Computed values

Ga on Hf's site near the interface of amorphous HfO2 on amorphous InGaZnO4, 2.0 Å into the amorphous HfO2 from interface 2, at a site bonded to 6 O by hybrid DFT (HSE06) (remark: one site in one model; shallow levels aren't counted) → stable charge state at the a-InGaZnO4 VBM 1 e, most stable charge state when EF lies at the CBM of a-InGaZnO4 -1 e
reaction Ru(C2H5)Cp(CO)2* → Ru(C2H5)(CO)2* + (Cp)* on Ru(10-15) precovered with 8.9 NH per nm², periodic surface cell of 1.69 square nanometres by optB88-vdW//rev-vdW-DF2 (remark: the same calculation in rev-vdW-DF2 missed its lab check on clean surfaces' barriers; the barrier may be too high, as the path starts above the reactants' lowest state; only an estimate, as no saddle converged) → energy barrier for the surface reaction from the adsorbed initial state 2.45 eV, TS energy vs. gas-phase reactant 0.90 eV
reaction Co(tmeda)Cl2* → Co(CH3N(CH2)CH2CH2N(CH3)CH3)Cl2* + H* on Si-terminated CoSi2(111) precovered with 8.1 H per nm², 1.49 nm² cell, tmeda: tetramethylethylenediamine by optB88-vdW//rev-vdW-DF2 (remark: the same calculation in rev-vdW-DF2 missed its lab check on clean surfaces' barriers; the layer has a lower arrangement that the search missed; the barrier may be far too high, as the path may not begin at the reactant's lowest pose; the clean surface was searched harder than the layer; the clean surface's value is doubtful) → ETS(covered) − ETS(clean), both relative to the gas phase 0.67 eV
amorphous In-Ga-Zn-O (In:Ga:Zn = 3:1:1), Ga atom (bonded to 4 O; to 5 O without the defect; 2.09 Å from the defect) at an O vacancy (charge +2; the missing O was bonded to 1 In and 2 Ga; nearest metals Ga at 2.1 Å, Ga at 2.2 Å, In at 2.8 Å, In at 3.4 Å and In at 3.5 Å) by HSE06 on r²SCAN geometries (remark: such values missed their lab check; a learned potential made the glass) → gallium-71 quadrupolar coupling C_Q -23.4 MHz
polar orthorhombic (Pca21) ZrO2 with Al on 12.5% of the cation sites and compensating vacancies on 3.12% of the O sites, (111) film at +2% biaxial strain, one quasi-random Zr28Al4O62 cell, uniform polarization reversal through the tetragonal structure by HSE06 on r²SCAN+rVV10 geometries (remark: not checked against measurements; the polar phase is strongly distorted; the tetragonal structure is distorted; the reversed state isn't stable) → Eb to reach the tetragonal phase 7.5 meV per formula unit
CH3 adsorbed at Al/Ni-terminated NiAl(110) with 1.2 nm⁻² of pre-adsorbed iPr-amd, 1.64 nm² cell, iPr-amd: N,N'-diisopropylacetamidinate by optB88-vdW//rev-vdW-DF2 (remark: the same calculation in rev-vdW-DF2 missed its lab check on clean surfaces; the clean surface's cell may differ in width) → ΔΔE_ads vs. clean surface (positive = weaker binding) 0.07 eV
substitutional Fe on the Ga site at the 180° domain wall lying in the (21-30) plane of wurtzite GaN, IDB* inversion domain boundary, kinks every 2½ unit cells, wall step by motion of these kinks, defect charge 0, 1 defect per 87 Å² of wall by r²SCAN+rVV10 (remark: not checked against measurements) → energy of attraction between the defect and the domain wall (negative if they repel) 0.082 eV, absolute value of the defect energy difference between the two domains 0.000 eV
NiSi (nickel silicide) (Pnma), Sb(Si) center by PBEsol on r²SCAN geometries (remark: not checked against measurements) → heat of solution of antimony (references: bulk Sb and bulk Si) 1.70 eV
β-Ga2O3 (C2/m), Ca on Ga's site next to Zr on Ga's site, charge 0, on the Ga site with 6 O at 1.94 to 2.07 Å, atom: Ca with 6 O at 2.16 to 2.35 Å, part of the defect by DFT (r2SCAN) → ground-state Bader charge of Ca 1.55 e
gas-phase ligand-exchange reaction NiCl2 + SiH(CH3)3 → NiHCl + SiCl(CH3)3 by CCSD(T)//ωB97X-D3(BJ) (remark: not checked against measurements; a large T1 diagnostic) → reaction enthalpy ΔHr (298 K) 35.7 kJ/mol
the aqueous cleavage of the Ge-Si bond of GeH2F-SiH3 (a cluster model of SiGe) by water, 3 further explicit waters, in pure water, an alternative to the lowest path found, associative path by PBE0-D3(BJ)/SMD//B3LYP-D4 (remark: this method missed its lab check; rough, as a constrained structure stands in for a saddle; ωB97M-V's barriers for Ge and SiGe are far above those from measured etch rates) → Gibbs energy of activation at 25 °C taken as the largest increase from the reactants or any preceding minimum 159.4 kJ/mol
SiH2Cl on the Si-terminated (10-12) surface of TaSi2 precovered with 7.9 Br/nm², periodic surface cell of 1.53 square nanometres by RPBE//rev-vdW-DF2 (remark: the same calculation in rev-vdW-DF2 missed its lab check on clean surfaces; the surface itself rearranges; the layer rearranges into a higher form than its reference, and a lower one may exist; an adsorbed state may be short-lived; the layer has a lower arrangement that the search missed; may include a further rebuilding of the surface) → formation energy relative to SiH4(g), HCl(g) and H2(g) 0.45 eV, ΔΔE_ads vs. clean surface (positive = weaker binding) 1.44 eV
Si-Si bond cleavage in SiH(SiH3)2-SiH3 (a cluster model of silicon) by HF2⁻ in aqueous solution, extra explicit waters: 2, etchant: 1 M, mechanism: associative by DLPNO-CCSD(T)/CBS//B3LYP-D4 plus ωB97M-V/SMD solvation (remark: this method missed its lab check) → Gibbs energy of activation at 25 °C taken as the largest increase from the reactants or any preceding minimum 118.6 kJ/mol, log10 of the Eyring rate constant per bond (s⁻¹) at 25 °C and 1 M etchant -8.0
HfO2 (hafnium oxide) (Pca2_1), La(Hf) center, charge 0, spin 1/2, about C1 symmetry, nucleus: O with 1 O at 2.08 Å, 2 Hf at 2.09 to 2.10 Å and 1 La at 2.32 Å, with the most spin by PBEsol on HSE06 geometries (remark: a lower, rearranged state exists; the electron may be partly the host's own) → isotropic part of the ¹⁷O hyperfine tensor -36.1 MHz, anisotropic part b of the ¹⁷O hyperfine interaction (A∥ = a_iso + 2b) -69.3 MHz, quadrupolar coupling constant χ of oxygen-17 -6.63 MHz, site spin magnetisation (Voronoi-cell integration) 0.432 electrons
interstitial Mo in amorphous Al3O3N, defect charge +4, energetically preferred site of each cell, arithmetic mean over cells by DFT (r2SCAN) (remark: a learned potential made the glass) → atoms-in-molecules (AIM) charge on Mo 1.97 e, total magnetization 2 Bohr magnetons
a free-standing (-111) film of 6 cation layers cut from monoclinic (P21/c) Hf0.5Zr0.5O2, Hf and Zr in alternate planes, bare, doped with 1 N for O and 1 F for O per 44 Å² cell, dopants in the middle layers by r²SCAN+rVV10 (remark: not checked against measurements) → nitrogen dissolution energy (HF + NH3 in, H2O out) 1.709 eV per N, absolute difference in vacuum-level step between the doped and undoped films 0.15 eV
RuO2 (ruthenium oxide) (P4_2/mnm), F at a vacancy trap on the O sublattice, 3 Ru and 1 O around the fluorine atom by DFT (r2SCAN) (remark: run without spin, though r2SCAN would give the crystal moments) → partial charge on fluorine from Bader analysis -0.68 e, fluorine atomic volume V from Bader partitioning 10.0 Å3
HBr/hexagonal La2O3(0001) at 0.8 HBr nm⁻², from the clean surface, in-plane supercell area: 1.20 nm2 by r²SCAN+rVV10 → vacuum level shift relative to the unmodified surface, referenced to the electrostatic potential deep in the slab 0.43 eV
zinc blende GaP (F-43m), (O(P) + O(P)) complex, +2 charge state, C_2v configuration by DFT (r2SCAN) → average O–Ga bond length (3 bonds) for the second of the defect's two O atoms (64-site supercell, single k-point) 2.015 Å, mean O–Ga distance (one O of the defect pair to 3 Ga neighbours, 64-site cell, 1 k-point) 2.012 Å, total spin moment m_spin 0 Bohr magnetons
hydroxylated (0001) surface of α-Al2O3 with a bridging OH density of 15.3 nm⁻², O atom (in C4FeO4; bonded to C; 3.8 Å above the adsorbate-free surface's top heavy atom; one of 2 alike) of the adsorbed product of the step Fe(CO)5 → Fe(CO)4* + CO, 0.73 nm⁻² coverage by r²SCAN ΔSCF on r²SCAN+rVV10 geometries (remark: not checked against measurements; the product may have lower forms) → initial-state term of the O 1s core-level binding-energy shift relative to O with an C neighbour in gaseous Fe(CO)5, averaged over 5 such atoms -1.75 eV
InGaZnO4 (P2/m), Tc on Ga's site, Ga and Zn ordered in rows, charge 0, spin 2, about Cs symmetry, nucleus: Zn with 4 O at 1.97 to 2.03 Å, 3.14 Å from the atom with the most spin, mean of 2 alike by hybrid DFT (HSE06) (remark: the isotropic part lacks core polarization) → ⁶⁷Zn A-tensor principal value closest to zero 2.33 MHz, zinc-67 hyperfine interaction along the principal axis of intermediate coupling strength 2.39 MHz, zinc-67 hyperfine interaction along the principal axis of strongest coupling 2.83 MHz
isolated Au adatom on Ta(110) under 1.5% biaxial tensile strain by DFT (PBEsol) (remark: not checked against measurements) → lowest-barrier direction's hop activation energy 0.418 eV
MoO2F2* dissociation to MoO2F* + F* on Al/Mo(110) with 14.3 Al atoms/nm², periodic surface cell of 1.12 square nanometres by optB88-vdW//rev-vdW-DF2 (remark: the same calculation in rev-vdW-DF2 missed its lab check on clean surfaces' barriers) → TS energy vs. gas-phase reactant -3.50 eV, ETS(covered) − ETS(clean), both relative to the gas phase 0.17 eV
gas-phase protolysis Rh(CH2CHCHCH2)Cp + HBr → Rh(CH2CHCHCH2)Br + CpH by PBE0-D3(BJ)//ωB97X-D3(BJ) (remark: the same calculation in ωB97M-V missed its lab check on activation energies; the saddle lies below the separated products) → ΔH‡ (298 K, singlet path, vs. separated reactants) 67.5 kJ/mol
Na_W in a-WSi2, avg. over sites by PBEsol on r²SCAN geometries (remark: not checked against measurements; a learned potential made the glass; the glass settled further at some sites; some hops don't start from their lowest state; sites were chosen for an easy hop of the host's atom) → energy barrier for hopping into an adjacent W vacancy 0.92 eV
gas-phase dissociative ionization e⁻ + GeH3(hmds) → GeH2(hmds)⁺ + H + 2 e⁻, hmds: bis(trimethylsilyl)amido by r²SCAN-D4//ωB97X-D3(BJ) (remark: not checked against measurements) → Eth (thermochemical, 0 K) 9.63 eV
amorphous oxide of In and Ga in the atomic ratio 2:1, O atom (bonded to 2 In and 1 Ga at 1.83 to 2.12 Å), non-defective cell, melt-quench realization 6 by DFT (r2SCAN) (remark: such values missed their lab check; a learned potential made the glass) → oxygen-17 quadrupolar coupling C_Q 5.29 MHz, electric field gradient asymmetry parameter 0.29
SnO2 (P42/mnm) with Te on 4.17% of the Sn sites (1.1×10²¹ cm⁻³), periodic array of neutral dopants, at the undoped r2SCAN lattice, no spin-orbit coupling by TASK on r²SCAN geometries (remark: not checked against measurements) → change in VBM energy due to doping, with the host atom cores as reference -0.018 eV, Bloch character retained by the valence band edge 100 %, Te share of the VB edge 0.0 %
BiSbTe3 (P2/m), Ta on Sb's site, an ordered alloy by DD-RSH-CAM (remark: an unsure finite-size correction; spin-orbit coupling matters here, and is left out; less sure for a partly filled d or f shell; a charge may not be stable; this method missed its lab check) → E(+2/+1) - E_VBM 0.28 eV, E_CBM - E(+2/+1) 0.19 eV, E(+1/0) - E_VBM 0.43 eV, E_CBM - E(+1/0) 0.04 eV
amorphous In-Ga-Zn oxide (In:Ga:Zn = 1:1:4), O atom (bonded to 2 Ga and 2 Zn; 3.69 Å from the defect) at an O vacancy (charge 0; the missing O was bonded to 4 Zn; nearest metals Zn at 1.6 Å, Zn at 1.7 Å, Zn at 1.8 Å, Zn at 1.8 Å and Ga at 3.5 Å) by HSE06 on r²SCAN geometries (remark: such values missed their lab check; a learned potential made the glass) → oxygen-17 quadrupolar coupling C_Q 1.85 MHz
MgAl2O4 spinel (Fd-3m), Au on Mg's site by r²SCAN with HSE06 band edges (remark: this method missed its lab check on levels) → zero-phonon line energy E_ZPL for capture of an electron by the defect with charge 0 3.73 eV, lattice relaxation energy for electron capture by the 0 charge state 1.00 eV, average vibrational quantum for electron capture by a centre of charge 0 82 meV, classical CC-diagram barrier to nonradiative electron trapping by a defect of charge 0 1.85 eV, free-to-bound emission linewidth at room temperature (electron capture in charge state 0) 0.71 eV
amorphous In-Ga-Zn oxide (In:Ga:Zn = 2:1:3), In atom (bonded to 6 O; 3.60 Å from the defect) at interstitial H (charge +1; as a hydroxyl; nearest metals Zn at 2.3 Å, Ga at 2.5 Å, Ga at 2.6 Å, In at 2.6 Å and In at 2.9 Å) by DFT (r2SCAN) (remark: not checked against measurements; a learned potential made the glass; without the cell's charged background, about 0.2 eV higher per unit of positive charge; with the core hole its sign may differ) → initial-state In 1s binding energy relative to the average for indium in the defect-free film 0.22 eV, initial-state In 1s core-level binding energy shift relative to the same atom in the defect-free structure 0.08 eV